Calculations on plasma-free ALD of Mo3Si on the Si-terminated (110) face of Mo3Si with alternating Mo((CH3)3CN)2(N(CH3)2)2 and SiH2I2 pulses, Mo((CH3)3CN)2(N(CH3)2)2 first (doses: 10 Pa for 2 s then 100 Pa for 10 s, with 5 s purges) with a mean-field microkinetic model on rev-vdW-DF2 (worse than guessing on published processes) (remark: this model missed its lab check; growth from the precursor alone may be false; the model has no sink for the precursor's carbon, so any that stays limits growth; some by-products' volatility is assumed; saturation is unsure, as dense layers rebuild the surface; no growth of Mo3Si, with solid Si3N4 favoured; that may be false, as this functional puts deposition too far uphill; not yet steady) yield a net Mo GPC at 200 °C of 0.016 atoms/nm² and a net Si GPC at 200 °C of 0.032 atoms/nm².
With a mean-field microkinetic model on r2SCAN+rVV10//rev-vdW-DF2 (worse than guessing on published processes), we obtain for thermal ALD of Mo on Mo(321) using MoCl5 and Al(CH3)3 (doses: 10 Pa for 2 s then 100 Pa for 10 s, with 5 s purges) (remark: this model missed its lab check; every site acts as a step edge in the model; saturation is unsure, as dense layers rebuild the surface; no growth of Mo, with solid C favoured; that may be false, as this functional puts deposition too far uphill) a net Mo GPC at 100 °C of 0.00 atoms/nm², a net Mo GPC at 200 °C of 0.00 atoms/nm², a net Mo GPC at 300 °C of 0.00 atoms/nm² and a net Mo GPC at 400 °C of 0.00 atoms/nm².
Calculations on thermal-mode ALD of Mo5Si3, step 1 MoO2Br2, step 2 SiH4, step 3 H2, on the Si-terminated Mo5Si3(110) growth surface (doses: 10 Pa for 2 s then 100 Pa for 10 s then 100 Pa for 10 s, with 5 s purges) with a mean-field microkinetic model on r2SCAN+rVV10//rev-vdW-DF2 (worse than guessing on published processes) (remark: this model missed its lab check; some by-products' volatility is assumed; saturation is unsure, as dense layers rebuild the surface; no growth of Mo5Si3, with solid SiO2 favoured; that may be false, as this functional puts deposition too far uphill) yield a net Mo GPC at 400 °C of 0.00 atoms/nm² and a net Si GPC at 400 °C of 0.00 atoms/nm².
Calculations on MoF6/Si2H6 thermal ALD of MoSi2 (MoF6 dosed first) on Si-terminated t-MoSi2(112) (t = tetragonal) (doses: 10 Pa for 2 s then 100 Pa for 10 s, with 5 s purges) with a mean-field microkinetic model on RPBE//rev-vdW-DF2 (worse than guessing on published processes) (remark: this model missed its lab check; some by-products' volatility is assumed; saturation is unsure, as dense layers rebuild the surface; no growth of MoSi2; that may be false, as this functional puts deposition too far uphill) yield a net Mo GPC at 200 °C of 0.00 atoms/nm², a net Si GPC at 200 °C of 0.00 atoms/nm², a net Mo GPC at 300 °C of 0.00 atoms/nm² and a net Si GPC at 300 °C of -0.076 atoms/nm².
With a mean-field microkinetic model on rev-vdW-DF2 (worse than guessing on published processes), we obtain for a thermal Mo(C6H6)2–H2–NH3 ABC ALD cycle for Mo2N on the Mo/N-terminated (001) face of β-Mo2N (doses: 10 Pa for 2 s then 100 Pa for 10 s then 100 Pa for 10 s, with 5 s purges) (remark: this model missed its lab check; the model lacks some of a nitride's states, so a lack of growth may be false; the model has no sink for the precursor's carbon, so any that stays limits growth; saturation is unsure, as dense layers rebuild the surface; no growth of Mo2N; that may be false, as this functional puts deposition too far uphill; the lack of growth may be false, as a ligand can't leave in the model) a net Mo GPC at 100 °C of 0.00 atoms/nm² and a net N GPC at 100 °C of 0.00 atoms/nm².